orthorhombic AlGa3Zn4Ca2 (space group C222, #21), In_Ga (5-fold site), substituted fraction x = 1/9 by PET-MAD-S 1.6 (machine-learned potential) → substitution energy 0.36 eV
tetragonal NaCsSb (space group I4/mmm, #139), As_Sb, substituted fraction x = 1/10 by DFT-HSE06 (remark: doubtful) → calculated widest band gap in the vicinity of the Fermi level 0.434 eV, calculated HOMO-LUMO energy gap ΔEHL 0.434 eV
LaZnGa3 (space group I4mm), neutral Ga-on-Zn antisite, 25-atom cell by DFT-r2SCAN → mean radial shift ⟨Δr⟩ of the defect's first neighbours (negative if inward) 0.042 angstrom, largest displacement of a host atom 0.047 angstrom
TiCoAl4, (010) film, about 10 Å thick (on the ordered crystal's own axes), with Si for the outermost Al by DFT-PBEsol → calculated band gap 0.00 eV
tetragonal Cr2B (101) surface (space group I4/mcm, #140), 8.1 Å thin film by DFT-r2SCAN → E_surf 3.67 J/m²
orthorhombic Al4Ga3MgSr2 (space group C222, #21) by HSE12s → density of states within about 0.4 eV of the Fermi energy 0.228 states/eV per atom
tetragonal Ag3Te2 (001) surface (space group P-42_1m, #113), 15.4 Å thin film by DFT-HSE06 → electron work function 5.40 eV
tetragonal Al5CuIr4 (110) surface (space group P4/mmm, #123), 6.3 Å thin film by r²SCAN+SOC → electron work function 5.01 eV